Computed values

[SCAN] Pb2BiTaO6 [P4/mmm] (remark: doubtful): DOS near EF (about ±0.2 eV) = 0.173 states/eV per atom
[LDA] AgCuAl [P3m1], +6.75% shear strain between [1-100] and [11-20] (remark: doubtful: the k-mesh, or the interpolation on it, may be too coarse): DOS near EF (about ±0.2 eV) = 0.290 states/eV per atom
[vdW-DF-cx] PbSi9 [I-4m2] (remark: doubtful): DOS near EF (about ±0.2 eV) = 0.071 states/eV per atom
[BLYP] TiWO5 [Amm2], -0.8% uniaxial strain along [010]: DOS near EF (about ±0.2 eV) = 0.094 states/eV per atom, strain energy Es = 0.733 meV per atom, uniaxial tensile stress (negative in compression) = -2.254 GPa
[LDA] Al2Co [I4/mmm]: DOS near EF (about ±0.2 eV) = 0.481 states/eV per atom, mean magnitude of the group velocity on the Fermi surface = 3.295 10⁵ m/s
[PBE] FeCo2Pt [Fm-3m], on the lattice of FeCo2Ge: DOS near EF (about ±0.2 eV) = 1.362 states/eV per atom, mean magnitude of the group velocity on the Fermi surface = 2.435 10⁵ m/s, spin polarization P close to the Fermi level = -76.31 %, maximum site-projected spin moment = 2.713 Bohr magnetons, orientationally averaged unscreened plasma frequency = 6.029 eV, ρ × λ (directional average) = 6.114 10⁻¹⁶ Ω m²
[PBE] La2RuVO6 [P4/mmm], at 7.5 GPa (remark: doubtful): DOS near EF (about ±0.2 eV) = 0.502 states/eV per atom, maximum site-projected spin moment = 1.250 Bohr magnetons
[optB86b-vdW] LiLaZnAs2 [Pmmm], at 5 GPa (remark: doubtful): DOS near EF (about ±0.2 eV) = 0.300 states/eV per atom